{"compound": "Ba2(ClO2)4·7H2O", "space_group": "C2/c", "method": "r2SCAN+rVV10", "C11 [GPa]": 49.1, "C12 [GPa]": 21.4, "C13 [GPa]": 18.5, "C22 [GPa]": 52.3, "C23 [GPa]": 26.7, "C33 [GPa]": 51.7}
{"compound": "Rb3Sc2NpTe6 (rubidium scandium neptunium telluride)", "space_group": "C2/m", "method": "r2SCAN+rVV10", "shortest Sc–Te bond length [Å]": 2.97, "shortest Np–Te bond length [Å]": 3.14, "shortest Rb–Te bond length [Å]": 3.53}